First-principles data

* pristine NiAl(110), surface Ni atom (bonded to 6 Al and 4 Ni, and to C of the adsorbate; 0.1 Å above the adsorbate-free surface's top heavy atom; one of 2 alike) beside intact adsorbed CoCp(CO)2, coverage 1.08 per nm²: RPBE ΔSCF on r2SCAN+rVV10 geometries (remark: its lab check passed, but had no case like this) Ni 2p3/2 XPS peak position on a Fermi-referenced binding-energy scale calibrated with one measured line 853.28 eV, binding energy offset of the nickel 2p3/2 photoemission peak from the substrate's own peak 0.41 eV
* bare NiSi(010), in the setting Pnma, whose b is the shortest axis, surface Ni atom (bonded to 4 Si, and to O of the adsorbate; 0.1 Å above the adsorbate-free surface's top heavy atom) beside intact adsorbed RuO4, coverage 0.89 per nm²: RPBE ΔSCF on r2SCAN+rVV10 geometries (remark: its lab check passed, but had no case like this; the thin slab distorts; the surface is metastable, as it has a lower form; partly dissociated, with a bond stretched by over 18%; its calibration, in a metal, may not carry over; at best metastable, as a reacted form is lower) Ni 2p3/2 XPS peak position on a Fermi-referenced binding-energy scale calibrated with one measured line 853.28 eV